We ran r2SCAN on cubic SrLaMg2 in Fm-3m, cubic and found that its lanthanum 5d occupation number per atom is 3.0, its occupied La 5d band center relative to the Fermi level is -1.06 eV, its lanthanum 4f occupation number per atom is 0.1 and its occupied La 4f band center relative to the Fermi level is -0.48 eV.
When NiCu6Au in P4/mmm is calculated with r2SCAN, the modulus of elasticity in shear is 59.8 GPa, the Young's modulus is 161 GPa, the transverse contraction ratio is 0.34, the calculated density is 10.9 g/cm^3, the bulk modulus −V(∂P/∂V) is 170 GPa and the universal anisotropy factor AU is 1.3.
When monoclinic K6O3Cl in P21/m, monoclinic is calculated with r²SCAN+rVV10, the potassium 3p occupation number per atom is 6.0, the occupied K 3p band center relative to the Fermi level is -13.14 eV, the oxygen 2p occupation number per atom is 5.2, the occupied O 2p band center relative to the Fermi level is -0.70 eV, the chlorine 3p occupation number per atom is 5.7 and the occupied Cl 3p band center relative to the Fermi level is -3.46 eV.
When SrRuP in P4/nmm is calculated with r²SCAN+rVV10, the electric field gradient Vzz at Sr is -5.81 ×10²¹ V/m², the quadrupole asymmetry parameter for strontium is 0.00, the abs(CQ) for Sr is 42.9 MHz, the highest zero-field quadrupole resonance frequency of the Sr nuclei is 7.15 MHz, the electric field gradient Vzz at Ru is 4.95 ×10²¹ V/m² and the quadrupole asymmetry parameter for ruthenium is 0.00.